First-principles data

Within PBEsol, Ti2TaGe (space group P4/mmm) is found to have a min. optical phonon freq. at Γ (imag. as negative) of 149.5 cm-1.
Within PET-OMat-S (machine-learned potential), tetragonal WTi₂Ge₂ (space group P4/mbm, No. 127) is found to have a min. optical phonon freq. at Γ (imag. as negative) of 86.48 cm-1.
monoclinic HfCu₂Ba₂S₅ (space group C2/m, No. 12) was studied in PET-MAD-S 1.6 (machine-learned potential), where its min. optical phonon freq. at Γ (imag. as negative) equals 47.74 cm-1.
Within PBEsol, rhombohedral ZnNiPdSr (space group R3m, No. 160) is found to have a min. optical phonon freq. at Γ (imag. as negative) of 69.91 cm-1.
Within PBEsol, tetragonal Ni₂PdFe₂Mn (space group P4/mmm, No. 123) is found to have a min. optical phonon freq. at Γ (imag. as negative) of 98.30 cm-1.
Within Stillinger-Weber (force field), CdZn3Se3Te (space group P3m1) is found to have a min. optical phonon freq. at Γ (imag. as negative) of 44.61 cm-1.
orthorhombic Cu₅Pt₆Sb (space group Immm, No. 71) was studied in PET-OMat-S (machine-learned potential), where its min. optical phonon freq. at Γ (imag. as negative) equals 61.31 cm-1.
rhombohedral GaNi₂Y (space group R3̄m, No. 166) was studied in MACE-MPA-0 (machine-learned potential), where its min. optical phonon freq. at Γ (imag. as negative) equals 91.63 cm-1.
rhombohedral BiLa₂Te (space group R3̄m, No. 166) was studied in MACE-MPA-0 (machine-learned potential), where its min. optical phonon freq. at Γ (imag. as negative) equals 85.57 cm-1.
Within PET-OMat-S (machine-learned potential), Co4AgAl5 (space group P4/mmm) is found to have a min. optical phonon freq. at Γ (imag. as negative) of 61.52 cm-1.
KTcO3 (space group P21/m) was studied in SevenNet-l3i5 (machine-learned potential), where its min. optical phonon freq. at Γ (imag. as negative) equals 37.13 cm-1.
hexagonal GaRuMg₂ (space group P6₃/mmc, No. 194) was studied in PBEsol, where its min. optical phonon freq. at Γ (imag. as negative) equals 83.92 cm-1.
Within optB88-vdW, monoclinic ordered Hf₀.₅Ti₀.₅Te₂ (space group P2/m, No. 10) is found to have a min. optical phonon freq. at Γ (imag. as negative) of 63.70 cm-1.
hexagonal Cu₂CaSi (space group P6₃/mmc, No. 194) was studied in PET-OMAD-S (machine-learned potential), where its min. optical phonon freq. at Γ (imag. as negative) equals 55.67 cm-1.
monoclinic CdTlRbSe₂ (space group C2/m, No. 12) was studied in PET-OMat-S+D3(BJ) (machine-learned potential), where its min. optical phonon freq. at Γ (imag. as negative) equals 23.50 cm-1.
Within PBEsol, orthorhombic V₅Ti (space group Cmmm, No. 65) is found to have a min. optical phonon freq. at Γ (imag. as negative) of 105.9 cm-1.
Within PBEsol, cubic GaRuMnTa (space group F4̄3m, No. 216) is found to have a min. optical phonon freq. at Γ (imag. as negative) of 169.5 cm-1.
rhombohedral WV₄ (space group R3̄m, No. 166) was studied in PET-OMat-S (machine-learned potential), where its min. optical phonon freq. at Γ (imag. as negative) equals 164.5 cm-1.
tetragonal Ag₂SiAs₂ (space group I4̄2d, No. 122) was studied in MACE-MPA-0 (machine-learned potential), where its min. optical phonon freq. at Γ (imag. as negative) equals -36.35 cm-1.
Mg2AgAlS4 (space group I-42m) was studied in PBEsol, where its min. optical phonon freq. at Γ (imag. as negative) equals 60.25 cm-1.
monoclinic TaMgCaN₃ (space group P2₁/m, No. 11) was studied in PBEsol, where its min. optical phonon freq. at Γ (imag. as negative) equals -73.13 cm-1.
Within PET-OMAD-S (machine-learned potential), tetragonal CdCsAs (space group P4/nmm, No. 129) is found to have a min. optical phonon freq. at Γ (imag. as negative) of 53.84 cm-1.
Within PBEsol, Y6RuSb2 (space group P-62m) is found to have a min. optical phonon freq. at Γ (imag. as negative) of 56.44 cm-1.
Within PET-MAD-S 1.6 (machine-learned potential), VMo2 (space group C2/m) is found to have a min. optical phonon freq. at Γ (imag. as negative) of 174.2 cm-1.